Calculated properties

PBEsol gives a single Co adatom on Cu(100) with Mn in a quarter of its top layer (remark: the added element's arrangement is assumed) a ΔEex (exchange with a surface atom) of -0.212 eV.